Calculated properties

harmonic transition-state theory on r²SCAN+rVV10//rev-vdW-DF2 gives the reaction HCl* → Cl* + H* on Si-terminated CoSi2(111) precovered with 5.4 N per nm² (1.12 nm² cell) (remark: the same calculation in rev-vdW-DF2 missed its lab check on clean surfaces' barriers; the surface itself rearranges; counts from the reactant's rearranged layer; may include a further rebuilding of the surface; the layer is metastable) a log10 of the reactive sticking probability at 300 °C, assuming no blocking by the layer of -0.9.
HSE06 ΔSCF on r²SCAN+rVV10 geometries predicts that a Ru atom (in a molecule with no bond to the surface; bonded to 10 C) of intact adsorbed Ru(EtCp)2 on a-Si$_3$N$_4$ with 4.3 NH$_2$ sites and 4.3 NH sites per nm² of surface (coverage 0.86 per nm²) (remark: not checked against measurements; one small patch, and a learned potential made the glass; the surface is metastable, as it has a lower form; less sure for a transition metal in a compound) has a core-level Ru 3d5/2 binding-energy shift (relative to Ru bonded to 10 C in gaseous Ru(EtCp)2) of -0.87 eV.